Computed values

tetragonal Tb$_{5}$SnTe$_{4}$ (space group I4/m) by PBEsol (remark: 4f moments left out) → magnetic moment 0.00 μB per atom
hexagonal Hf$_{5}$Ga$_{3}$ (space group P6$_{3}$/mcm) by r²SCAN → density 11.78 g/cm³, energy above competing phases -14 meV/atom, cohesive energy 5.60 eV/atom, states at Fermi level 0.68 per eV per atom
monoclinic Ti15TcS32 (space group Cm) by r²SCAN → formation energy -1.42 eV per atom
tetragonal CoGa$_{3}$ (space group P4$_{2}$/mnm), (111) facet by RPBE → adsorption energy of H by RPBE -0.21 eV, adsorption energy of S by RPBE -1.238 eV, adsorption energy of H less that of S by RPBE 1.02 eV
cubic GaMo$_{4}$Te$_{4}$Se$_{4}$ (space group F$\bar{4}$3m) by r2SCAN+rVV10 → formation energy -0.55 eV per atom
tetragonal CaAg$_{2}$SnSe$_{4}$ (space group I$\bar{4}$) by HSE06 → calculated band gap 1.57 eV
tetragonal Zn$_{2}$GeTe$_{4}$ (space group I$\bar{4}$2m) by r²SCAN → density 5.46 g/cm³, energy above competing phases 13 meV/atom, cohesive energy 2.61 eV/atom
orthorhombic Ag$_{3}$AsSe$_{4}$ (space group Pmn2$_{1}$), palladium replacing silver (PdAg) by r2SCAN+rVV10, against HSE06's band edges → defect's deepest level, from the nearer band edge 0.39 eV, defect's donor level, below the conduction-band bottom 0.53 eV, defect's acceptor level, above the valence-band top 0.83 eV, defect's classical barrier to capture 0.41 eV, peak energy of the acceptor's emission 0.42 eV
LuGaO3 (space group P63cm) by HSE06 → complexity factor of the electrons in HSE06 1, electron mass in HSE06, in the lightest direction 0.36 mₑ, electron mass in HSE06, in the heaviest direction 0.40 mₑ, least vertical distance from the electrons' band to the next, near its edge, in HSE06 1.11 eV, assured complexity factor of the electrons in HSE06 1, assured density-of-states mass of the electrons in HSE06 0.37 mₑ
orthorhombic MgNiAl$_{4}$ (space group Cmcm), (150) facet, treated as non-magnetic by r²SCAN → work function 4.24 eV
rhombohedral HfZr$_{3}$O (space group R3) by r²SCAN → volume 18.9 Å³ per atom
YIrGe (space group Pnma), (201) surface by r²SCAN → surface energy 1.51 J/m²
orthorhombic perovskite terbium cobaltate by HSE06 (remark: 4f levels left out) → calculated band gap 3.14 eV
orthorhombic CdAlSbTe (space group Pmn2$_{1}$), (010) facet by r²SCAN → ionization energy 5.00 eV
orthorhombic Sc$_{2}$PtGe (space group Amm2), neutral vacant platinum site (VPt) by r²SCAN → change of the net moment by a vacancy 0.00 μB
Mg2Cd2TeSe3 (space group C2), P on Se's site by r2SCAN+rVV10, against HSE06's band edges → defect's acceptor level, above the valence-band top 0.99 eV, defect's deepest level, from the nearer band edge 0.99 eV, peak of the defect's emission 1.01 eV, defect's classical barrier to capture 0.65 eV